Computed values

## tetragonal Hf3Se2 (I4/mmm)
r²SCAN results
temperature coefficient of resistivity at room temperature: 0.35 % per K
ρ(77 K): 5.6 uOhm cm
8 nm wire resistivity at room temperature along the best of three axes: 39 uOhm cm
current-weighted electron mean free path at room temperature: 9.8 nm
τ_Drude (300 K): 14 fs
Wiedemann–Franz estimate of κe at room temperature: 26 W/m·K

## half-Heusler LaPdBi, p-type conduction
HSE06+SOC results
peak thermoelectric power factor per relaxation time at room temperature: 3.6 ×10¹⁰ W/(m K² s)
peak thermoelectric power factor per relaxation time at 600 K: 9.4 ×10¹⁰ W/(m K² s)
peak thermoelectric power factor per relaxation time at 900 K: 16 ×10¹⁰ W/(m K² s)